Calculated properties

1. cubic caesium auride [Pm-3m], -1.2% biaxial strain in the (110) plane: TASK (remark: doubtful) average electron effective mass 0.27 m0